Computed values

According to HSE06 + Boltzmann transport with a constant mean free path, CrB-type yttrium monosilicide (Cmcm) (r²SCAN geometry, c < a < b setting) (remark: not checked against measurements) has a transverse orbital magnetoresistance Δρ/ρ (averaged over three axes, with field times mean free path at 100 T nm) of 0.63 %, a transverse orbital magnetoresistance Δρ/ρ (averaged over three axes, with field times mean free path at 1000 T nm) of 29 %, a longitudinal orbital magnetoresistance Δρ/ρ (averaged over three axes, with field times mean free path at 100 T nm) of 0.34 % and a longitudinal orbital magnetoresistance Δρ/ρ (averaged over three axes, with field times mean free path at 1000 T nm) of 16 %.

According to LAK + Boltzmann transport with a constant mean free path, LaNiP (P63/mmc) (r2SCAN-relaxed structure) (remark: not checked against measurements) has a transverse orbital magnetoresistance Δρ/ρ (averaged over three axes, with field times mean free path at 100 T nm) of 1.3 %, a transverse orbital magnetoresistance Δρ/ρ (averaged over three axes, with field times mean free path at 1000 T nm) of 43 %, a longitudinal orbital magnetoresistance Δρ/ρ (averaged over three axes, with field times mean free path at 100 T nm) of 0.16 % and a longitudinal orbital magnetoresistance Δρ/ρ (averaged over three axes, with field times mean free path at 1000 T nm) of 2.4 %.